1. wurtzite Al₀.₆₇Sc₀.₃₃N(0001) capacitor with short-circuited Pt(111) electrodes, 8 cation planes thick, ordered alloy with zigzag chains of the rarer cation, fcc Pt strained to fit the film, abrupt single-domain model, with Hf in place of all the outermost cations at its top interface, polarized toward the top interface: r2SCAN+rVV10 (remark: not checked against measurements) change in conduction band offset at the top electrode relative to the stoichiometric interface -1.22 eV
2. shorted FeCAP made of (001)-oriented Pca21 Hf₀.₅Zr₀.₅O₂ and W(110) electrodes, 8-cation-layer monodomain film, cation-ordered, sharp interfaces, bcc W electrodes strained to the film lattice, 1/6 excess O per terminal cation at the top interface, P referenced to cubic fluorite and directed away from the top electrode: RPBE on r2SCAN+rVV10 geometries (remark: not checked against measurements) change in conduction band offset at the top electrode relative to the stoichiometric interface 0.00 eV
3. MFM capacitor at 0 V (ferroelectric: tetragonal P4mm PbTiO₃ (001), both electrodes: Pt (001)), PbO-terminated, 17 cation planes thick, fcc Pt electrodes lattice-matched to the film, sharp monodomain model, top interface's terminal cations fully replaced by Ba, P pointing up, toward the top interface: TASK on r2SCAN+rVV10 geometries (remark: not checked against measurements; carriers spilled into the film in r2SCAN+rVV10, so barriers and fields reflect a pinned band edge, not the interface) change in conduction band offset at the top electrode relative to the stoichiometric interface -1.09 eV
4. a shorted capacitor of polar (Pca21) Hf0.5Zr0.5O2 (001) between Ti-ended TiN(111) electrodes, 8 cation planes thick, ordered alloy, rock-salt TiN strained to fit the film, single domain, polarization counted from cubic fluorite, with Ga in place of all the outermost cations and 1/2 O removed for each outermost cation at its top interface, polarized away from the top interface: RPBE on r2SCAN+rVV10 geometries (remark: not checked against measurements; an interface reacted; the film became distorted at an interface; the reference film became distorted at an interface) change in conduction band offset at the top electrode relative to the stoichiometric interface 1.15 eV
5. (001)-oriented polar orthorhombic ZrO₂ (space group Pca2_1) between short-circuited titanium-terminated TiN(111) electrodes, 8 cation planes thick, rock-salt TiN strained to fit the film, abrupt single-domain model, polarization counted from cubic fluorite, with 1/2 H added for each outermost cation at its top interface, polarized away from the top interface: LDA on r2SCAN+rVV10 geometries (remark: not checked against measurements; a band edge is near the Fermi level in r2SCAN+rVV10, so carriers may spill into the film; electrons in the film probably pin an interface's barrier; a band edge is near the Fermi level in r2SCAN+rVV10, so carriers may spill into the film in the reference capacitor; electrons in the film probably pin an interface's barrier in the reference capacitor) change in conduction band offset at the top electrode relative to the stoichiometric interface -0.09 eV
6. RuAl(110)/Pca2_1-Hf₀.₅Zr₀.₅O₂(001)/RuAl(110) heterostructure under short-circuit boundary conditions, thickness 8 cation planes, ordered alloy, CsCl-structured RuAl at the film's in-plane lattice, abrupt single-domain model, polarization from the cubic fluorite reference, 1/2 F per outermost cation added at the top interface, P pointing down, away from the top interface: r2SCAN+rVV10 (remark: not checked against measurements) change in conduction band offset at the top electrode relative to the stoichiometric interface -0.11 eV
7. ferroelectric orthorhombic (Pca2_1) Hf₀.₅Zr₀.₅O₂(111) sandwiched between short-circuited Ir(111) electrodes, 6 cation planes thick, ordered alloy, fcc Ir strained to fit the film, abrupt single-domain model, polarization counted from cubic fluorite, with 1/2 O added for each outermost cation at its top interface, polarized away from the top interface: LDA on r2SCAN+rVV10 geometries (remark: not checked against measurements) change in conduction band offset at the top electrode relative to the stoichiometric interface 0.68 eV
8. a shorted capacitor of polar (Pca21) Hf0.5Zr0.5O2 (001) between O-ended RuO2(100) electrodes, 8 cation planes thick, ordered alloy, rutile RuO2 strained to fit the film, abrupt single-domain model, polarization counted from cubic fluorite, with 1/2 O added for each outermost cation at its top interface, polarized away from the top interface: r2SCAN+rVV10 (remark: not checked against measurements; sensitive to spin; the film became distorted at an interface; sensitive to spin in the reference capacitor; the reference film became distorted at an interface) change in conduction band offset at the top electrode relative to the stoichiometric interface 0.39 eV
9. a shorted capacitor of polar (Pca21) ZrO2 (001) between Mo(110) electrodes, 8 cation planes thick, bcc Mo strained to fit the film, abrupt single-domain model, polarization counted from cubic fluorite, with 1/2 O removed and 1/2 F added for each outermost cation at its top interface, polarized toward the top interface: TASK on r2SCAN+rVV10 geometries (remark: not checked against measurements) change in conduction band offset at the top electrode relative to the stoichiometric interface 0.27 eV
10. shorted FeCAP made of (001)-oriented Pca21 Hf₀.₅Zr₀.₅O₂ and Mo(110) electrodes, abrupt single-domain model, ordered alloy of 8 cation layers, bcc Mo coherently strained to the film, cubic fluorite as the polarization reference, full La substitution of the terminal cations and 1/2 O vacancies per terminal cation at the top interface, polarized upward: PBEsol on r2SCAN+rVV10 geometries (remark: not checked against measurements) change in conduction band offset at the top electrode relative to the stoichiometric interface 0.04 eV